Compound & Case & Theory & Remark & Result \\
\hline
AlEt3 adsorbed on bare bixbyite In2O3(111) & coverage 0.56 per nm², reacted: split into AlC4H10 (on O) and C2H5 (on O), 1 Al-C bond opened & rev-vdW-DF2//r²SCAN+rVV10 & not checked against measurements; electrons probably enter the slab's conduction band, so it's sensitive to the cell and method; counts from the monomer, though the vapour can be largely dimers; other products may be lower & adsorption energy with surface reaction, referenced to the gas-phase molecule (exothermic negative) -3.58 eV \\
non-crystalline In–Ga–Zn oxide with [In]:[Ga]:[Zn] = 1:4:1 & O atom (of a hydroxyl; neighbours In at 2.08 Å (which has 5 O), Ga at 2.13 Å (5 O), In at 2.36 Å (6 O); H at 0.965 Å; 0.97 Å from the defect) at interstitial H (charge -1; as a hydroxyl; nearest metals Ga at 2.5 Å, Ga at 2.7 Å, In at 2.7 Å, In at 2.7 Å and Zn at 2.8 Å) & r2SCAN meta-GGA & not checked against measurements; a learned potential made the glass; metals trap two of the electrons, and in HSE06 such forms are almost never as stable as charge +1; includes a lasting rearrangement of the glass; without the cell's charged background, about 0.2 eV higher per unit of positive charge; with the core hole its sign may differ & initial-state ΔBE(O 1s) vs. the O mean in the defect-free film 0.77 eV; initial-state O 1s core-level shift (CLS) from the same atom's binding energy in the pristine structure 0.47 eV \\